DFT results

Crystal & Space group & System & Theory & Isotropic hyperfine parameter a for ¹¹B [MHz] & Axial part b of the boron-11 hyperfine tensor (where A∥ = a + 2b) [MHz] & C$_Q$(¹¹B) [MHz] & net unpaired spin inside the atomic Voronoi polyhedron [electrons] \\
\hline
BN & F-43m & Mn on B's site, charge -1, spin 5/2, about Td symmetry, nucleus: B with 4 N at 1.56 to 1.57 Å, 3.61 Å from the atom with the most spin, mean of 6 alike & PBEsol on HSE06 geometries & -0.04 & 0.51 & -0.17 & 0.001 \\